DFT results

fluorinated (-111) surface of monoclinic HfO2 with 18.3 F atoms per nm², ligand transfer F* + Zn(CH3)2 → CH3* + ZnF(CH3), which hands CH3 to a top Hf atom (originally bonded to 5 F and 3 O), 1.31 nm² supercell; rev-vdW-DF2//r2SCAN+rVV10 (remark: r2SCAN+rVV10 missed its lab check on barriers; a lower path may exist; the starting site has a lower form; the surface is metastable, as it has a lower form); reaction barrier with respect to the adsorbed reactant 0.87 eV; saddle-point energy relative to the separated reactants 0.57 eV; reverse activation energy from the adsorbed products 0.89 eV; maximum energy climb along the path through desorption, from any state to a later one 1.52 eV